Al₈ErFe₄ (I4/mmm); DFT (r2SCAN); formation energy -0.38 eV/atom
Ga₃Ge₂La₃Rh (P-62m); DFT (r2SCAN); formation energy -0.84 eV/atom